Computed values

* CdHgTe2 [I-42d, tetragonal]: HISS calculated smallest direct gap 1.000 eV
* Si2CGe [C2, monoclinic]: rMS-RPBEl calculated smallest direct gap 0.262 eV
* Bi2Te2Se [P21/m, monoclinic], (010) surface plane, 8.7 Å film: HISS calculated smallest direct gap 1.331 eV [expt.: Bi2Te2Se (R-3m): band gap = 0.3 eV (n-type)]
* BeZnS2 [Cm, monoclinic]: hybrid DFT (HSE06) calculated smallest direct gap 4.445 eV, hole mass (harmonic mean over directions) 0.486 m_e
* Ba3Zn2P4 [C2/m]: hybrid DFT (HSE06) calculated smallest direct gap 0.341 eV
* Sn2PtS6 [C2/m, monoclinic]: r²SCAN+D3(BJ)-ATM calculated smallest direct gap 1.763 eV
* Ca2Cu2PAs [P-6m2, hexagonal], (11-20) surface plane, 4.1 Å film: hybrid DFT (HSE06) calculated smallest direct gap 1.665 eV
* CsIF [I4/mmm, tetragonal]: EV93 calculated smallest direct gap 2.308 eV